(100) VFr2OF5 surface (I4mm), film thickness 6.3 Å
functional: DFT-PBEsol
electron affinity (EA): 4.40 eV

(010) InCuMgTe3 surface (Cm), film thickness 8.9 Å
functional: DFT-PBEsol
electron affinity (EA): 3.82 eV

(010) ZnBa2AsSb surface (P2_1/m), film thickness 11.5 Å
functional: HISS
electron affinity (EA): 2.66 eV

TiHf3S4Se4 (Cm), isolated sheet, 2 ML
functional: r²SCAN+D3(BJ)
electron affinity (EA): 5.49 eV